DFT results

Crystal  Symmetry  Theory  Bulk modulus [GPa]
Mn3Fe5  Cmm2  MACE-MPA-0 (machine-learned potential)  131